Simulation summary

formula	space group	system	method	remark	result
Ti2Hf5C7	P-1	-	LDA	-	density of states within about 0.4 eV of the Fermi level 0.160 states/eV per atom
(10-10)-oriented FeMnAs surface	P-62m	21.4 Å film	r2SCAN	-	net moment 1.7 μB/atom
(10-10)-oriented Al3Cu2PtZr3 surface	P-62m	17.0 Å film	r2SCAN	-	density of states within about 0.2 eV of the Fermi level 0.567 states/eV per atom
AgBrCl	-	2D form	PBEsol	-	density of states within about 0.4 eV of the Fermi level 0.749 states/eV per atom
ordered Mg0.5Zn0.5Se0.75Te0.25	Cm	S atom occupying a Se lattice site (S_Se) (next to 1 Mg and 3 Zn), 1 in 12	HSEsol	-	calculated widest gap near the Fermi level 2.279 eV; calculated gap between filled and empty levels 2.279 eV
Y4AsPSe2	P2/m	neutral Se on the As site (Se_As), 32-atom cell	r2SCAN	-	mean outward shift of the defect site's first shell of neighbours 0.047 Å; largest shift of a host atom 0.051 Å
(10-10)-oriented Bi2BaLi4 surface	R-3m	7.0 Å film	HSE06	doubtful: the cells may differ in a second way, such as a distortion that only some of them made, so their differences needn't come from the stated change	calculated smallest direct gap 0.251 eV
TaIr17Al54	R3m	-	PBEsol	-	density of states within about 0.4 eV of the Fermi level 0.220 states/eV per atom
ZrPtSe2Te2	Cm	sheet, 1 layer	r2SCAN	doubtful	electron affinity 4.7 eV
(11-20)-oriented Sn2Pd4MgSr surface	R-3m	11.3 Å film	HSE12s	doubtful	density of states within about 0.2 eV of the Fermi level 0.380 states/eV per atom
ordered WGe0.5Si1.5	Immm	-	SevenNet-l3i5 (machine-learned potential)	-	energy of formation -0.2 eV/atom
Ru3MoGe4	R3	-	PET-OMAD-S (machine-learned potential)	-	shear modulus (Hill average) 86.93 GPa; Young's modulus (Hill average) 224.9 GPa; highest zone-centre vibration of the computed cell 301.4 cm⁻¹; energy of mixing from RuGe and MoGe in the P213 structure 25.82 meV/atom; Poisson's ratio (Hill average) 0.293; longitudinal speed of sound in a polycrystal 5.455 km/s